{"formula": "bare W(110) versus amorphous Si3N4 with 4.3 NH2 and 4.3 NH per nm²", "case": "initial uptake of trichloro(cyclopentadienyl)hafnium with no inhibitor, precursor at 10 Pa", "xc": "transition-state theory on r2SCAN+rVV10 (no better than guessing on published processes)", "remark": "this method missed its lab check on sticking probabilities; first steps on ideal surfaces, not a film's selectivity; one patch of a glass that a learned potential made; the slab has a lower form; this approach missed its lab check on selectivity; uptake on W(110) may be too high", "log10 of the uptake rate on W(110) over that on Si3N4 (150 °C)": 0.8, "log10 of the uptake rate on W(110) over that on Si3N4 (250 °C)": 1.7, "log10 of the uptake rate on W(110) over that on Si3N4 (350 °C)": 2.5}